First-principles data

Q: What does DLPNO-CCSD(T)/CBS//B3LYP-D4 plus ωB97M-V/SMD solvation give for the neutral aqueous hydrolysis of SiH(SiH3)2-H (a molecular model of silicon) at the Si–H bond (associative pathway in pure water, 4 extra explicit H2O) (remark: this method missed its lab check; the change with temperature is unreliable)?
A: The log10 of the Eyring rate constant per bond (s⁻¹) in pure water at 80 °C is -9.6 and the log10 of the Eyring rate constant per bond (s⁻¹) in pure water at 160 °C is -7.2.

Q: What does LC-ωPBE-D3(BJ)/SMD//B3LYP-D4 give for the wet-etch step in which aqueous F⁻ together with NH4⁺ breaks the Si-Ge bond of SiH2(GeH3)-GeH3 (cluster model for SiGe) (1 M pre-complexed etchant, +3 explicit H2O, direct reaction, no adduct formed) (remark: this method missed its lab check; the change with temperature is unreliable; rough, as its top isn't a saddle; a lower path may exist; ωB97M-V's barriers for Ge and SiGe are far above those from measured etch rates)?
A: The log10 k (Eyring, per bond, k in s⁻¹, 80 °C, 1 M preassociated etchant) is -5.5.